Yb$_2$P (space group R$\bar{3}$m, #166) by the free ion's multiplets -> free f ion's effective moment at 300 K 0.00 μB